First-principles data

amorphous InGaZnO4, In atom (bonded to 4 O and 1 H; to 5 O without the defect; 1.83 Å from the defect) at an O vacancy holding one H (charge +1; as H on metal; the missing O was bonded to 3 In and 1 Zn; nearest metals Zn at 1.9 Å, In at 2.0 Å, In at 2.4 Å, In at 2.4 Å and Ga at 3.5 Å) by HSE06 on r2SCAN geometries (remark: such values missed their lab check, which had only other elements; a learned potential made the glass) → nuclear quadrupole interaction constant C_Q(¹¹⁵In) 93 MHz